Computed values

the gas-phase dissociation RuCp(dmpd) → RuCp + dmpd (dmpd: 2,4-dimethylpentadienyl) was studied in ωB97M-V//ωB97X-D3(BJ) (remark: not checked against measurements), where its BDE(0 K) equals 5.07 eV.
Within ωB97M-V//ωB97X-D3(BJ), the gas-phase dissociation TiCl(OH)2 → Ti(OH)2 + Cl (remark: not checked against measurements) is found to have a BDE(0 K) of 4.84 eV.
the gas-phase dissociation AlH(PH3) → Al(PH3) + H was studied in r²SCAN-D4//ωB97X-D3(BJ) (remark: not checked against measurements), where its BDE(0 K) equals 2.81 eV.
cleavage of the LaF2–F bond in gas-phase LaF3 was studied in B2GP-PLYP-D3(BJ)//ωB97X-D3(BJ) (remark: not checked against measurements), where its BDE(0 K) equals 6.61 eV.